Computed values

[SevenNet-0 (machine-learned potential)] antifluorite Li₂Se, biaxially strained by +0.5% in the (001) plane: E(ε) − E(0) = 0.196 meV atom⁻¹, mean in-plane stress (negative in compression) = 0.336 GPa